We ran PBEsol on tetragonal C2 Y1 Zr1 [P4/mmm] (with the lattice vectors of YZrN2) and found that its e-ph resistivity at 300 K (I ∥ ab) is 7.228 μΩ·cm, its 300 K lattice-scattering resistivity along c is 7.913 μΩ·cm, its EPC constant λ is 0.347 and its mean free path le of conduction electrons at 300 K is 14.23 nm.
When TaTi4Al5 [P4/mmm] is calculated with r²SCAN, the e-ph resistivity at 300 K (I ∥ ab) is 15.89 μΩ·cm, the 300 K lattice-scattering resistivity along c is 32.61 μΩ·cm, the EPC constant λ is 0.392 and the mean free path le of conduction electrons at 300 K is 6.358 nm.
We ran r²SCAN on trigonal C6 V1 Zr5 [P-3m1] (with the lattice vectors of Ta5VC6) and found that its e-ph resistivity at 300 K (I ∥ ab) is 57.96 μΩ·cm, its 300 K lattice-scattering resistivity along c is 46.00 μΩ·cm, its EPC constant λ is 0.453 and its mean free path le of conduction electrons at 300 K is 5.818 nm.
We ran r²SCAN on tetragonal ordered Sr1.5Ca0.5Cu [P4/mmm] and found that its e-ph resistivity at 300 K (I ∥ ab) is 28.47 μΩ·cm, its 300 K lattice-scattering resistivity along c is 24.39 μΩ·cm, its EPC constant λ is 0.337 and its mean free path le of conduction electrons at 300 K is 7.191 nm.
We ran r²SCAN on hexagonal Al1 B4 Mg1 [P6/mmm] (1/1 superlattice) and found that its e-ph resistivity at 300 K (I ∥ ab) is 3.281 μΩ·cm, its 300 K lattice-scattering resistivity along c is 5.217 μΩ·cm, its EPC constant λ is 0.253 and its mean free path le of conduction electrons at 300 K is 45.49 nm.
When YZr2 [R-3m] is calculated with r²SCAN, the e-ph resistivity at 300 K (I ∥ ab) is 116.9 μΩ·cm, the 300 K lattice-scattering resistivity along c is 108.7 μΩ·cm, the EPC constant λ is 1.201 and the mean free path le of conduction electrons at 300 K is 1.566 nm.
We ran PBEsol on hexagonal Cu1 N1 Ti3 [P63/mmc] (with the lattice vectors of Ti3AuN) (remark: doubtful) and found that its e-ph resistivity at 300 K (I ∥ ab) is 115.2 μΩ·cm, its 300 K lattice-scattering resistivity along c is 61.28 μΩ·cm, its EPC constant λ is 0.447 and its mean free path le of conduction electrons at 300 K is 2.469 nm.
When tetragonal Cu1 In1 Ni2 [I-4m2] is calculated with r²SCAN, the e-ph resistivity at 300 K (I ∥ ab) is 7.975 μΩ·cm, the 300 K lattice-scattering resistivity along c is 5.978 μΩ·cm, the EPC constant λ is 0.179 and the mean free path le of conduction electrons at 300 K is 12.53 nm.